crystal; space group; case; method; remark; result
Sb_2 on H-terminated Si(100)-(2×1), one H per dimer atom; -; unreacted with the surface; DFT (PBEsol); "the same calculation in r2SCAN+rVV10 missed its lab check; rests on an intact structure that is metastable against reacting with the surface"; ΔE(upright or heaped − flat-lying) -0.04 eV
Si2N2O; Cmc21; C on N's site next to O on N's site, charge +1, spin 1/2, about C1 symmetry, nucleus: Si with 1 O at 1.61 Å, 2 N at 1.72 to 1.73 Å and 1 C at 1.81 Å, 1.81 Å from the atom with the most spin; DD-PBE0 on HSE06 geometries; the isotropic part lacks core polarization; "²⁹Si Fermi contact term 33.8 MHz; ²⁹Si dipolar hyperfine coupling T (A∥ = a_iso + 2T) -1.10 MHz"
ordered Hf0.5Zr0.5O2; Pc, #7; W-Al pair (W_{Hf}–Al_{Hf}), polar orthorhombic phase, Hf and Zr in alternate (001) planes, charge -1, spin 1, about C1 symmetry, nucleus: Zr with 7 O at 2.09 to 2.29 Å, 3.38 Å from the atom with the most spin; DD-PBE0 on HSE06 geometries; "hardly checked against measurements for such a metal; the isotropic part lacks core polarization"; Zr-91 spin-dipolar hyperfine constant A_dip (A∥ = A_iso + 2A_dip) -0.55 MHz
Mo; Im-3m, #229; Ti-S complex formed by replacing two Mo atoms with one Ti and one S, 108-site supercell, 4.30 Å apart, on lattice sites 4.46 Å apart, sharing 2 host neighbours; r2SCAN meta-GGA; this method missed its lab check on indium's pairs in Cu and Ag; binding energy E_b (positive values indicate an attractive interaction) -0.011 eV